Q: What does r2SCAN give for MnCoRhGe (F-43m)?
A: The unscreened plasma frequency is 5.04 eV, the Fermi-surface rms average of v_F is 6.83 ×10⁵ m/s, the interconnect figure of merit ρλ is 13.6 ×10⁻¹⁶ Ω m² and the transport spin polarization is 92 %.

Task: estimate the r2SCAN result for Sc4GeSe2 (Cmcm).
Answer: 4p-projected electron count per Se site in the occupied bands 4.7 and selenium 4p band centre (filled states only, Fermi level at zero) -5.18 eV